Computed values

r2SCAN+SOC gives the (101) surface of Nb5WMo4 in P4/mmm (12.5 Å film) a specific surface energy of 3.2 J m⁻². r²SCAN predicts that the (110) facet of Ir₃Hf₂Mg in P4/mmm, #123 (film thickness 6.7 Å) has a specific surface energy of 2.0 J m⁻². GGA-PBEsol gives the (112̄0) facet of Ga₂Cu₃NiHf₂ in P3m1, #156 (film thickness 4.1 Å) a specific surface energy of 1.9 J m⁻². vdW-DF3-opt2 gives the (101̄0) facet of Mo₃V₃Si₂ in R32, #155 (film thickness 9.7 Å) (remark: doubtful: it includes the strain energy of another functional's geometry) a specific surface energy of 3.1 J m⁻². HSE gives the (010) surface of NbRuP in Pnma (3.7 Å film) (remark: doubtful: it includes the strain energy of another functional's geometry) a specific surface energy of 2.6 J m⁻². DFT-LDA predicts that the (010) facet of CoPS (cobalt phosphosulfide) in Pmn2₁, #31 (film thickness 8.7 Å) (remark: doubtful: it includes the strain energy of another functional's geometry) has a specific surface energy of 2.0 J m⁻². r²SCAN gives the (100) facet of Ir₂MoTi₃ in Cmmm, #65 (film thickness 8.7 Å) a specific surface energy of 2.6 J m⁻². GGA-PBEsol predicts that the (101̄0) facet of CuNiSr₂ in P6₃/mmc, #194 (film thickness 10.8 Å) has a specific surface energy of 0.8 J m⁻².